First-principles data

Calculations on BiSn4Co [C2/c] with DFT-r2SCAN yield a number of electrons in occupied 6s states per Bi atom of 1.9, a mean energy of the filled bismuth 6s states measured from the Fermi level of -10.89 eV, a number of electrons in occupied 6p states per Bi atom of 3.0 and a mean energy of the filled bismuth 6p states measured from the Fermi level of -2.86 eV.

With r²SCAN+rVV10, we obtain for PdLaSb [P63mc] a number of electrons in occupied 5d states per La atom of 2.0, a mean energy of the filled lanthanum 5d states measured from the Fermi level of -3.06 eV, a number of electrons in occupied 4f states per La atom of 0.2, a mean energy of the filled lanthanum 4f states measured from the Fermi level of -2.23 eV, a number of electrons in occupied 4d states per Pd atom of 9.3 and a mean energy of the filled palladium 4d states measured from the Fermi level of -3.56 eV.

Calculations on Co7Hf2 [Fmmm] with DFT-r2SCAN yield a number of electrons in occupied 5d states per Hf atom of 3.3, a mean energy of the filled hafnium 5d states measured from the Fermi level of -2.84 eV, a number of electrons in occupied 3d states per Co atom of 7.8 and a mean energy of the filled cobalt 3d states measured from the Fermi level of -2.71 eV.

Calculations on Mo3SCl7 [P3m1] with r²SCAN+U+rVV10 yield a number of electrons in occupied 4d states per Mo atom of 4.6, a mean energy of the filled molybdenum 4d states measured from the valence band edge of -3.03 eV, a number of electrons in occupied 3p states per S atom of 4.5, a mean energy of the filled sulfur 3p states measured from the valence band edge of -2.14 eV, a number of electrons in occupied 3p states per Cl atom of 5.4 and a mean energy of the filled chlorine 3p states measured from the valence band edge of -3.20 eV.

With DFT-r2SCAN, we obtain for TlCdSm [P63/mmc] a number of electrons in occupied 6p states per Tl atom of 2.8 and a mean energy of the filled thallium 6p states measured from the Fermi level of -1.97 eV.

With DFT-r2SCAN, we obtain for Y3Si3O10F [P21/c] a number of electrons in occupied 4d states per Y atom of 1.1, a mean energy of the filled yttrium 4d states measured from the valence band edge of -2.89 eV, a number of electrons in occupied 3p states per Si atom of 0.9, a mean energy of the filled silicon 3p states measured from the valence band edge of -3.96 eV, a number of electrons in occupied 2p states per O atom of 5.1 and a mean energy of the filled oxygen 2p states measured from the valence band edge of -2.27 eV.

Calculations on SrPt3P [P4mm] with DFT-r2SCAN yield a number of electrons in occupied 5d states per Pt atom of 9.0, a mean energy of the filled platinum 5d states measured from the Fermi level of -3.60 eV, a number of electrons in occupied 3p states per P atom of 3.6 and a mean energy of the filled phosphorus 3p states measured from the Fermi level of -5.64 eV.

Calculations on cubic perovskite cesium cadmium fluoride with DFT-r2SCAN yield a number of electrons in occupied 5p states per Cs atom of 6.0, a mean energy of the filled cesium 5p states measured from the valence band edge of -5.12 eV, a number of electrons in occupied 4d states per Cd atom of 9.9, a mean energy of the filled cadmium 4d states measured from the valence band edge of -5.23 eV, a number of electrons in occupied 2p states per F atom of 5.8 and a mean energy of the filled fluorine 2p states measured from the valence band edge of -1.73 eV.

Calculations on MoScBa2O6 [I4/mmm] with r²SCAN+U yield a number of electrons in occupied 5p states per Ba atom of 5.9, a mean energy of the filled barium 5p states measured from the valence band edge of -11.98 eV, a number of electrons in occupied 3d states per Sc atom of 1.2, a mean energy of the filled scandium 3d states measured from the valence band edge of -4.00 eV, a number of electrons in occupied 4d states per Mo atom of 3.5 and a mean energy of the filled molybdenum 4d states measured from the valence band edge of -4.94 eV.

Calculations on AuBaSb2 [Cmcm] with r²SCAN+rVV10 yield a number of electrons in occupied 5p states per Ba atom of 6.0, a mean energy of the filled barium 5p states measured from the Fermi level of -14.02 eV, a number of electrons in occupied 5d states per Au atom of 9.7, a mean energy of the filled gold 5d states measured from the Fermi level of -5.10 eV, a number of electrons in occupied 5s states per Sb atom of 1.8 and a mean energy of the filled antimony 5s states measured from the Fermi level of -9.40 eV.

With r²SCAN+rVV10, we obtain for AlAgTeSe [Cc] a number of electrons in occupied 4d states per Ag atom of 9.9, a mean energy of the filled silver 4d states measured from the valence band edge of -3.40 eV, a number of electrons in occupied 3p states per Al atom of 1.7, a number of electrons in occupied 5s states per Te atom of 1.7, a mean energy of the filled tellurium 5s states measured from the valence band edge of -11.14 eV and a number of electrons in occupied 5p states per Te atom of 4.6.

With r²SCAN+rVV10, we obtain for AuAgH2F8 [C2/m] a number of electrons in occupied 2p states per F atom of 5.5 and a mean energy of the filled fluorine 2p states measured from the valence band edge of -3.91 eV.

With DFT-r2SCAN, we obtain for AlPtY4 [F-43m] a number of electrons in occupied 4d states per Y atom of 2.0, a mean energy of the filled yttrium 4d states measured from the Fermi level of -1.68 eV, a number of electrons in occupied 5d states per Pt atom of 8.9, a mean energy of the filled platinum 5d states measured from the Fermi level of -3.88 eV, a number of electrons in occupied 3p states per Al atom of 2.4 and a mean energy of the filled aluminum 3p states measured from the Fermi level of -2.11 eV.

Calculations on PuK3F6 [P21/c] with r²SCAN+U yield a number of electrons in occupied 2p states per F atom of 5.6 and a mean energy of the filled fluorine 2p states measured from the valence band edge of -5.04 eV.

With r²SCAN+U, we obtain for V2SrF6 [P-31m] a number of electrons in occupied 3d states per V atom of 3.4, a mean energy of the filled vanadium 3d states measured from the valence band edge of -0.75 eV, a number of electrons in occupied 2p states per F atom of 5.7 and a mean energy of the filled fluorine 2p states measured from the valence band edge of -6.22 eV.

With DFT-r2SCAN, we obtain for RuRb3OF5 [I4mm] a number of electrons in occupied 2p states per F atom of 5.7 and a mean energy of the filled fluorine 2p states measured from the valence band edge of -4.85 eV.

Calculations on AuPt2 [I4/mmm] with DFT-r2SCAN yield a number of electrons in occupied 5d states per Pt atom of 9.0, a mean energy of the filled platinum 5d states measured from the Fermi level of -2.96 eV, a number of electrons in occupied 5d states per Au atom of 9.7 and a mean energy of the filled gold 5d states measured from the Fermi level of -4.23 eV.

With DFT-r2SCAN, we obtain for Fe2CaPN [Cmcm] a number of electrons in occupied 3d states per Fe atom of 6.7, a mean energy of the filled iron 3d states measured from the Fermi level of -3.05 eV, a number of electrons in occupied 3p states per P atom of 4.2, a mean energy of the filled phosphorus 3p states measured from the Fermi level of -4.47 eV, a number of electrons in occupied 2p states per N atom of 4.5 and a mean energy of the filled nitrogen 2p states measured from the Fermi level of -3.88 eV.

With DFT-r2SCAN, we obtain for IrRhLaAs2 [P4/nmm] a number of electrons in occupied 5d states per Ir atom of 7.9, a mean energy of the filled iridium 5d states measured from the Fermi level of -3.36 eV, a number of electrons in occupied 4s states per As atom of 1.5, a mean energy of the filled arsenic 4s states measured from the Fermi level of -12.06 eV, a number of electrons in occupied 4p states per As atom of 3.4 and a mean energy of the filled arsenic 4p states measured from the Fermi level of -4.47 eV.

Calculations on Bi6PdIr [R-3] with r²SCAN+rVV10 yield a number of electrons in occupied 5d states per Ir atom of 8.2, a mean energy of the filled iridium 5d states measured from the Fermi level of -2.60 eV, a number of electrons in occupied 4d states per Pd atom of 9.3, a mean energy of the filled palladium 4d states measured from the Fermi level of -3.23 eV, a number of electrons in occupied 6s states per Bi atom of 1.9 and a mean energy of the filled bismuth 6s states measured from the Fermi level of -10.90 eV.

Calculations on BiIn5 [R32] with DFT-r2SCAN yield a number of electrons in occupied 5s states per In atom of 1.4, a mean energy of the filled indium 5s states measured from the Fermi level of -4.48 eV, a number of electrons in occupied 5p states per In atom of 1.6, a mean energy of the filled indium 5p states measured from the Fermi level of -3.60 eV, a number of electrons in occupied 6s states per Bi atom of 1.8 and a mean energy of the filled bismuth 6s states measured from the Fermi level of -10.62 eV.

With DFT-r2SCAN, we obtain for Zn2Sr2Ba [P4/mbm] a number of electrons in occupied 5p states per Ba atom of 6.0, a mean energy of the filled barium 5p states measured from the Fermi level of -14.23 eV, a number of electrons in occupied 3d states per Zn atom of 10 and a mean energy of the filled zinc 3d states measured from the Fermi level of -7.22 eV.

With r²SCAN+U, we obtain for CuMnNp2O8 [P-1] a number of electrons in occupied 5f states per Np atom of 3.6, a mean energy of the filled neptunium 5f states measured from the valence band edge of -1.85 eV, a number of electrons in occupied 2p states per O atom of 4.7 and a mean energy of the filled oxygen 2p states measured from the valence band edge of -3.26 eV.

Calculations on PbAgRbCl4 [P21/m] with r²SCAN+rVV10 yield a number of electrons in occupied 4p states per Rb atom of 6.0, a mean energy of the filled rubidium 4p states measured from the valence band edge of -9.42 eV, a number of electrons in occupied 4d states per Ag atom of 9.8, a mean energy of the filled silver 4d states measured from the valence band edge of -2.07 eV, a number of electrons in occupied 6s states per Pb atom of 2.0 and a mean energy of the filled lead 6s states measured from the valence band edge of -6.46 eV.

Calculations on GaPt2YSi [P4/nmm] with DFT-r2SCAN yield a number of electrons in occupied 4p states per Ga atom of 2.3, a mean energy of the filled gallium 4p states measured from the Fermi level of -3.56 eV, a number of electrons in occupied 3p states per Si atom of 2.9 and a mean energy of the filled silicon 3p states measured from the Fermi level of -4.44 eV.

Calculations on HfIn2MnO6 [R3] with r²SCAN+U yield a number of electrons in occupied 5d states per Hf atom of 1.7, a mean energy of the filled hafnium 5d states measured from the valence band edge of -4.24 eV, a number of electrons in occupied 2p states per O atom of 5.0 and a mean energy of the filled oxygen 2p states measured from the valence band edge of -3.19 eV.

With DFT-r2SCAN, we obtain for InPt6Ba2Si [C2/m] a number of electrons in occupied 5p states per In atom of 2.3, a mean energy of the filled indium 5p states measured from the Fermi level of -3.10 eV, a number of electrons in occupied 3p states per Si atom of 2.9 and a mean energy of the filled silicon 3p states measured from the Fermi level of -4.17 eV.

With DFT-r2SCAN, we obtain for In4Ag2Ca [Pnma] a number of electrons in occupied 4d states per Ag atom of 9.7, a mean energy of the filled silver 4d states measured from the Fermi level of -5.37 eV, a number of electrons in occupied 5s states per In atom of 1.3, a mean energy of the filled indium 5s states measured from the Fermi level of -5.50 eV, a number of electrons in occupied 5p states per In atom of 2.3 and a mean energy of the filled indium 5p states measured from the Fermi level of -2.83 eV.

Calculations on Ga2Pd9Te [P4/mmm] with DFT-r2SCAN yield a number of electrons in occupied 5s states per Te atom of 1.8, a mean energy of the filled tellurium 5s states measured from the Fermi level of -12.42 eV, a number of electrons in occupied 5p states per Te atom of 3.7 and a mean energy of the filled tellurium 5p states measured from the Fermi level of -5.55 eV.

Calculations on C15H9Cl2NO3 [P-1] with r²SCAN+rVV10 yield a number of electrons in occupied 2p states per C atom of 2.7, a mean energy of the filled carbon 2p states measured from the valence band edge of -4.88 eV, a number of electrons in occupied 1s states per H atom of 0.7, a mean energy of the filled hydrogen 1s states measured from the valence band edge of -5.82 eV, a number of electrons in occupied 2p states per O atom of 4.4 and a mean energy of the filled oxygen 2p states measured from the valence band edge of -3.40 eV.

Calculations on Na2CeYO4 [P2/m] with r²SCAN+U yield a number of electrons in occupied 2p states per O atom of 5.0 and a mean energy of the filled oxygen 2p states measured from the valence band edge of -4.26 eV.

With r²SCAN+U, we obtain for β-chromium oxide hydroxide [Pmn21] a number of electrons in occupied 3d states per Cr atom of 4.1, a mean energy of the filled chromium 3d states measured from the valence band edge of -2.21 eV, a number of electrons in occupied 2p states per O atom of 5.0, a mean energy of the filled oxygen 2p states measured from the valence band edge of -3.96 eV, a number of electrons in occupied 1s states per H atom of 0.3 and a mean energy of the filled hydrogen 1s states measured from the valence band edge of -6.97 eV.